Calculated properties

r2SCAN gives Sr2RuO4 [I41/acd] a DOS(EF) of 0.21 per eV per atom.
r2SCAN predicts that WRu₂Be [Fm3̄m] has an ε2 at 0.5 eV excluding the intraband (Drude) term of 4.9, an ε2 at 0.75 eV excluding the intraband (Drude) term of 9.8, an ε2 at 1 eV excluding the intraband (Drude) term of 18, an ε2 at 1.25 eV excluding the intraband (Drude) term of 15, an ε2 at 1.5 eV excluding the intraband (Drude) term of 17 and an ε2 at 2 eV excluding the intraband (Drude) term of 25.